Formula & System & Theory & Remark & σ$_{ion}$ (total, electron impact, 70 eV) [Å²] & σ$_{ion}$ (total, electron impact, 100 eV) [Å²] & σ$_{ion}$ (total, electron impact, 200 eV) [Å²] & σ$_{ion}$ (total, electron impact, 500 eV) [Å²] & σ$_{ion}$ (total, electron impact, 1000 eV) [Å²] \\
\hline
gaseous PdBr & name: palladium monobromide & binary-encounter-Bethe (BEB) theory on G0W0 levels//ωB97X-D3(BJ) & not checked against measurements & 11.2 & 10.8 & 8.55 & 5.07 & 3.09 \\
gaseous LuMe3 & name: trimethyllutetium & binary-encounter-Bethe (BEB) theory on G0W0 levels//ωB97X-D3(BJ) & not checked against measurements & 15.7 & 15.2 & 12.3 & 7.63 & 4.90 \\
gaseous GaMe3(CO) & name: carbonyltrimethylgallium & binary-encounter-Bethe (BEB) theory on G0W0 levels//ωB97X-D3(BJ) & not checked against measurements & 16.0 & 15.7 & 12.7 & 7.75 & 4.82 \\
gaseous Zr(NHMe)4 & name: tetrakis(methylamido)zirconium & binary-encounter-Bethe (BEB) theory on G0W0 levels//ωB97X-D3(BJ) & not checked against measurements & 29.4 & 28.5 & 22.5 & 13.2 & 7.96 \\
gaseous SeH(OSiMe3) & name: hydrido(trimethylsiloxo)selenium & binary-encounter-Bethe (BEB) theory on Hartree-Fock orbitals with an ωB97M-V threshold & not checked against measurements & 17.1 & 16.6 & 13.0 & 7.53 & 4.54 \\
gaseous BHMe & name: hydrido(methyl)boron & binary-encounter-Bethe (BEB) theory on G0W0 levels//ωB97X-D3(BJ) & not checked against measurements & 5.86 & 5.57 & 4.27 & 2.44 & 1.46 \\
gaseous Ti(SiH3)(NMe2)3 & name: tris(dimethylamido)(silyl)titanium & binary-encounter-Bethe (BEB) theory on Hartree-Fock orbitals with an ωB97M-V threshold & not checked against measurements & 30.8 & 29.9 & 23.7 & 13.9 & 8.42 \\
gaseous AlMe2(hfac) & name: (hexafluoroacetylacetonato)dimethylaluminium & binary-encounter-Bethe (BEB) theory on G0W0 levels//ωB97X-D3(BJ) & not checked against measurements & 25.7 & 26.3 & 22.6 & 14.2 & 8.89 \\
gaseous Ru(C4H6)(CO)3 & name: (butadiene)tricarbonylruthenium & binary-encounter-Bethe (BEB) theory on G0W0 levels//ωB97X-D3(BJ) & not checked against measurements & 25.3 & 25.0 & 20.5 & 12.4 & 7.59 \\
gaseous MoCl4(NEt2) & name: tetrachloro(diethylamido)molybdenum & binary-encounter-Bethe (BEB) theory on G0W0 levels//ωB97X-D3(BJ) & not checked against measurements & 33.0 & 31.7 & 24.8 & 14.3 & 8.62 \\
gaseous Mn(OH)(acac) & name: (acetylacetonato)(hydroxo)manganese & binary-encounter-Bethe (BEB) theory on G0W0 levels//ωB97X-D3(BJ) & not checked against measurements & 21.0 & 21.1 & 17.7 & 11.0 & 6.79 \\
gaseous Pd(PF3)2 & name: bis(trifluorophosphine)palladium & binary-encounter-Bethe (BEB) theory on G0W0 levels//ωB97X-D3(BJ) & not checked against measurements & 17.7 & 18.4 & 16.3 & 10.5 & 6.61 \\
gaseous InCl(NEt2) & name: chloro(diethylamido)indium & binary-encounter-Bethe (BEB) theory on G0W0 levels//ωB97X-D3(BJ) & not checked against measurements & 22.5 & 21.8 & 17.3 & 10.2 & 6.21 \\
gaseous PH2(OiPr) & name: isopropoxyphosphine & binary-encounter-Bethe (BEB) theory on G0W0 levels//ωB97X-D3(BJ) & not checked against measurements & 14.5 & 14.1 & 11.2 & 6.52 & 3.94 \\
gaseous AsH2(NEt2) & name: (diethylamino)arsine & binary-encounter-Bethe (BEB) theory on G0W0 levels//ωB97X-D3(BJ) & not checked against measurements & 19.3 & 18.5 & 14.3 & 8.24 & 4.95 \\
gaseous S(NEtMe)2 & name: bis(ethylmethylamido)sulfur & binary-encounter-Bethe (BEB) theory on Hartree-Fock orbitals with an ωB97M-V threshold & not checked against measurements & 23.8 & 23.2 & 18.4 & 10.8 & 6.52 \\
gaseous PtCl2(CO) & name: carbonyldichloroplatinum & binary-encounter-Bethe (BEB) theory on G0W0 levels//ωB97X-D3(BJ) & not checked against measurements & 15.6 & 15.3 & 12.3 & 7.30 & 4.45 \\